Computed values

## CaNiPd3Ga6 (P-6m2)
PET-OMat-S (machine-learned potential) results
average volume per atom: 16.9 Å3/atom

## ordered Ge0.8Sn0.1Si0.1 (Cm)
GFN1-xTB (tight binding) results
average volume per atom: 24.7 Å3/atom

## Pb2Ti4O9ClF (Cm)
DFT-PBEsol results
average volume per atom: 13.5 Å3/atom

## TiNbWAl (P4mm)
PET-OMat-S (machine-learned potential) results
average volume per atom: 16.7 Å3/atom